rVV10 predicts that ordered In0.625Ga0.375Te0.125Se0.875 [Pm] has a formation energy of -0.46 eV/atom.
r2SCAN meta-GGA gives Sr2Rh3Zn [R-3m] a density of states within about 0.4 eV of the Fermi level of 0.828 states/eV per atom.
HISS predicts that a thin (100)-oriented layer of YMnSiN (ca. 7 Å thick, in the ordered crystal's own setting, outermost Mn sites occupied by Fe) has a computed band gap of 0.00 eV.
DFT (PBEsol) predicts that v_Au^{0} (site 2 of 4) in Au7In6Sb2 [P-3m1] (cell size N_atoms = 45) has a density of states within about 0.4 eV of the Fermi level of 0.381 states/eV per atom.
HSE06 hybrid DFT predicts that L12 Fe3Ga has a computed band gap of 0.00 eV.
rVV10 predicts that InGa2TeSe2 [Cm] has a volume of 29.3 Å³/atom.
BEEF-vdW predicts that the (1 0 1) surface plane of AgCu4 [P4/mmm] (10.6 Å thin film) has a computed band gap of 0.00 eV.
r2SCAN meta-GGA gives Cu2MnSiSe4 [I-42m] a largest spin moment on one atom of 4.423 μB.
MACE-MPA-0 (machine-learned potential) predicts that ordered NiS0.5Se1.5 [C2/m] (remark: doubtful: it includes the strain energy of another functional's geometry) has a formation energy of -0.24 eV/atom.
MACE-MPA-0 (machine-learned potential) gives Pb_Ag in ordered Ba0.5Ca0.5AgAs [P-3m1] (sublattice concentration 1/8) a substitution energy of 1.21 eV.
DFT-LDA predicts that the (1 1 0) surface plane of AuAlS2 [P2/c] (12.6 Å thin film) has a computed band gap of 1.11 eV.
DFT (PBEsol) gives Fe4Pt5Ni [P4/mmm] a density of states within about 0.4 eV of the Fermi level of 0.983 states/eV per atom, a spin polarisation near the Fermi level of -23.83 % and a largest spin moment on one atom of 2.902 μB.
rev-vdW-DF2 gives S_N (site 2 of 2) in TaCrN [P31m] (sublattice concentration 1/9) (remark: doubtful: it includes the strain energy of another functional's geometry) a substitution energy of 0.89 eV.
r2SCAN meta-GGA predicts that In_Al (next to 4 Sb) in GaAl2PSb2 [P3m1] (sublattice concentration 1/18) has a lattice constant a of 4.219 Å, a lattice constant c of 10.33 Å, a mean distance from the doped site to its 4 nearest neighbours of 2.753 Å and a change in volume per atom of 0.733 %.
r2SCAN+D3(BJ) predicts that Y2CuSe [Cmcm] has a volume of 22.6 Å³/atom.
HSE06 hybrid DFT predicts that a thin (0001)-oriented layer of CrCo3 (~8 Å thick, outermost Co replaced by Ir) (remark: doubtful: the run may have ended in a false, metastable or unconverged electronic or spin state) has a work function of 4.93 eV.
HSE12 gives CuRu4Ni3 [P2/m] a density of states within about 0.4 eV of the Fermi level of 0.704 states/eV per atom.
M08-HX predicts that silver thioarsenate [Pmn2_1] has an onset of strong absorption (10 per μm) of 4.690 eV, a reflectance at 589 nm of 15.03 %, a refractive index at 589 nm of 2.266, an extinction coefficient at 589 nm of 0.000, a refractive index at 193 nm of 2.761 and an extinction coefficient at 193 nm of 0.631.
r2SCAN meta-GGA gives the (11-20) surface plane of CsLaSTe [R3m] (8.9 Å thin film) an electron affinity of 1.95 eV.
vdW-DF gives the (1 1 0) surface plane of potassium tantalate [C2/c] (7.8 Å thin film) an electron affinity of 1.49 eV.
r2SCAN+rVV10 predicts that VMo [Pm-3m] (remark: doubtful: it includes the strain energy of another functional's geometry) has a formation energy of -0.13 eV/atom.
optPBE-vdW predicts that v_Sc^{0} in MgYSc2Cu4 [R-3m] (vs. pure elements, 32 atoms/cell) (remark: doubtful: it includes the strain energy of another functional's geometry) has a formation energy of 1.66 eV.
DFT (PBEsol) gives the (1 0 1) surface plane of dimanganese boride [I4/mcm] (6.3 Å thin film) (remark: doubtful) a surface energy of 3.99 J/m2.
r2SCAN meta-GGA predicts that v_Ga^{0} (site 2 of 3) in Co6Ga5Al [Cmmm] (cell size N_atoms = 36) has a density of states within about 0.4 eV of the Fermi level of 0.399 states/eV per atom.